## amorphous In-Ga-Zn oxide (In:Ga:Zn = 3:2:1), O atom (bonded to 2 In and 1 Ga; 3.74 Å from the defect) at interstitial H (charge +1; as a hydroxyl; nearest metals Ga at 2.4 Å, In at 2.6 Å, Ga at 2.7 Å, Ga at 2.7 Å and In at 3.2 Å)
DFT-r2SCAN results
remark: such values missed their lab check; a learned potential made the glass
quadrupole coupling C_Q of ¹⁷O: 5.56 MHz
field-gradient asymmetry η: 0.51

## 3-atom niobium nucleus on the clean ZrN(100) surface, most stable configuration found, no reaction with the surface
r2SCAN+rVV10 results
remark: this method missed its lab check
binding energy per atom against isolated adatoms (positive if bound): 1.09 eV
energy to detach one atom as an isolated adatom: 1.36 eV
energy per atom relative to the bulk metal: 1.80 eV
binding energy per atom against free atoms (positive if bound): 4.96 eV

## cubic Y2O3 (space group Ia-3), Ge on Y's site next to Hf on Y's site, charge -1, spin 1/2, on the Y site with 6 O at a mean 2.28 Å and the Y site with 6 O at a mean 2.28 Å, about C1 symmetry, nucleus: O with 3 Y at 2.14 to 2.21 Å, 3.39 Å from the atom with the most spin
DFT-HSE06 results
principal ¹⁷O hyperfine value (smallest in size): -9.87 MHz
principal ¹⁷O hyperfine value (middle in size): -9.92 MHz
principal ¹⁷O hyperfine value (largest in size): -15.9 MHz
core-polarization part of the isotropic ¹⁷O hyperfine coupling: 1.39 MHz

## the reaction CoCl2* + Si* → CoCl* + SiCl* on Si-terminated CoSi2(111) precovered with 16.1 Si per nm², 1.12 nm² cell
harmonic transition-state theory on optB88-vdW//rev-vdW-DF2 results
remark: the same calculation in rev-vdW-DF2 missed its lab check on clean surfaces' barriers; it may split as it lands; the barrier may be too low, as DFT didn't follow the whole path; DFT didn't follow the whole path
log10 of the forward rate constant in s⁻¹ (200 °C, per site at unit coverages): 10.1
log10 of the forward rate constant in s⁻¹ (300 °C, per site at unit coverages): 10.6
log10 of the forward rate constant in s⁻¹ (400 °C, per site at unit coverages): 11.0

## zinc-blende gallium monoarsenide (space group F-43m), Si–Ga defect pair (Si_As–Ga_As), Cs-symmetric defect, net charge -1
DFT-r2SCAN results
remark: the structure may be metastable in r2SCAN
mean distance from Si to 4 Ga neighbours (for the defect's Si, 64-site cell, one k-point): 2.409 Å
net spin moment: 0 μB

## (0001)-oriented β-Si₃N₄ with 6.0 NH₂ and 6.0 NH surface species per nm², band of the N-H stretch of hydrogen-bonded NH2 bonded to Hf and Si (the higher in wavenumber of 2 such; one mode per cell) at the reacting site after the step N-HfCl3* + NH3 → N-HfCl2(NH2)* + HCl (earlier: HfCl4 binds at N-H and loses Cl as HCl), 1.5 nm² supercell
DFT-PBEsol results
remark: not checked against measurements; the product may have lower forms
infrared intensity (per cell, field normal to the surface): 40 km/mol

## a-GaZnO (Ga:Zn = 1:1), Zn atom (bonded to 4 O; 3.76 Å from the defect) at an O vacancy (charge 0; the missing O was bonded to 3 Ga; nearest metals Ga at 1.5 Å, Ga at 1.9 Å, Ga at 2.1 Å, Zn at 3.2 Å and Zn at 3.6 Å)
DFT-r2SCAN results
remark: such values missed their lab check; a learned potential made the glass; includes a lasting rearrangement of the glass
quadrupole coupling C_Q of ⁶⁷Zn: -21.1 MHz
field-gradient asymmetry η: 0.13

## beta-gallium sesquioxide (space group C2/m), Se incorporated on the O sublattice, 3-coordinated O site (2 octahedral Ga neighbours), q = +2, off-center Se, phonon–free-carrier scattering excluded, N_defect = 1×10²⁰ cm⁻³, axis setting b < c < a
r2SCAN + T-matrix and Boltzmann transport results
remark: this method missed its lab check on dopants that give free carriers; the defect's scattering is probably a little low
lattice thermal conductivity at 300 K (along a): 10.8 W/(m K)
lattice thermal conductivity at 300 K (along b): 15.4 W/(m K)
lattice thermal conductivity at 300 K (perpendicular to a and b): 13.5 W/(m K)

## 1,3-cyclohexadiene adsorbed on Rh(100), chd: 1,3-cyclohexadiene
optB88-vdW//rev-vdW-DF2 results
remark: the same calculation in rev-vdW-DF2 missed its lab check on binding energies
harmonic free energy of adsorption at 10 Pa (200 °C): -1.25 eV
harmonic free energy of adsorption at 10 Pa (300 °C): -0.97 eV
harmonic free energy of adsorption at 10 Pa (400 °C): -0.69 eV

## MoS₂ (2H polytype, P63/mmc) containing 5.8×10²⁰ Nb atoms per cm³ on 3.12% of its Mo lattice sites, layered bulk, periodic dopants (q = 0), undoped r2SCAN+rVV10 cell, w/o SOC
TASK on r2SCAN+rVV10 geometries results
remark: the same calculation in HSE06 missed its lab check
optical effective mass of the holes: 0.825 m_e
unscreened plasma energy: 0.981 eV

## hexagonal GaN (P63mc) with Sn substituting for 2.78% of the N atoms (1.2×10²¹ cm⁻³), periodic neutral impurities, r2SCAN lattice of the undoped host, spin-orbit coupling neglected
HSE06 on r2SCAN geometries results
remark: not checked against measurements
shift of the valence band edge on doping (aligned at the host's cores): -0.117 eV
spectral weight kept by the valence band edge: 80 %
share of the valence band edge on Sn: 0.6 %
spin splitting of the valence band edge (minority minus majority): 0.012 eV
shift of the conduction band edge on doping (aligned at the host's cores): 0.062 eV
spectral weight kept by the conduction band edge: 91 %

## amorphous SiO2 with 4.1 OH per nm², reaction O-H* + O-AlBr2* → (O)2AlBr* + HBr (later ligand exchange; following O-H* + AlBr3 → O-AlBr2* + HBr; the grafted Al is bonded to one O and one OH of the surface), 1.45 nm² cell
ωB97M-V//r2SCAN+rVV10 results
remark: r2SCAN+rVV10 missed its lab check on barriers; one patch of a glass that a learned potential made
activation barrier: 1.36 eV

## amorphous In-Ga-Zn oxide (In:Ga:Zn = 1:3:2), O atom (neighbours Ga at 1.78 Å (which has 4 O), In at 2.04 Å (5 O), In at 2.13 Å (5 O)), defect-free, quenched sample 8, 1 eV broadening, energy scale calibrated to ZnO's measured peak
r2SCAN with half a core hole results
remark: not checked against measurements; a learned potential made the glass
peak cross-section of the O K-edge absorption (1st of 2 peaks): 0.79 Mb
peak cross-section of the O K-edge absorption (2nd of 2 peaks): 1.22 Mb

## amorphous SiOCN (hydrogen content 11 at.%, cell composition Si₄₀O₄₀N₁₈C₁₀H₁₄), reaction Si-O + HBr → Si-Br + H-O of one molecule with one Si-O bond, initial state with the molecule next to one 1.63 Å bond chosen for a low-lying TS, where the attacked Si has 4 O neighbors and the leaving O has 2 Si, at 156° to that bond
r2SCAN+rVV10 results
remark: the glass is a bond-switching model
Bader charge of the attacked Si: 3.26 e
Bader charge of the leaving O: -1.64 e
Bader charge of the molecule's Br: -0.17 e
Bader charge of the transferred H: 0.18 e

## B in place of Si at the coincidence-lattice heterointerface of C54 TiSi₂(001) and N-terminated wurtzite AlN(000-1), substitution for Si, distance to interface plane 3.8 Å, 1 solute/0.79 nm², 4:9 surface cells, twisted by 0.1°, AlN strained by 2.5% and 1.9% in plane, shortest axis a and longest c
DFT-r2SCAN results
remark: not checked against measurements; an idealized interface, with no sites tried inside the AlN; a lower, rearranged form isn't counted; the solute relaxes over 1 Å off that site
segregation energy from a substitutional site in bulk TiSi2 (negative if bound): -1.18 eV

## Ta(110) with no preadsorbed species, band of the bend of CH bonded to two C and Ta (the lower in wavenumber of 2 such; one mode per cell) at the reacting site after the step RuCp2 → Ru(C5H5)* + C5H5*, 1.2 nm² supercell
r2SCAN+rVV10 results
remark: such values missed their lab check in r2SCAN+rVV10; the product may have lower forms
harmonic wavenumber: 599 cm-1
harmonic wavenumber with D in place of H: 433 cm-1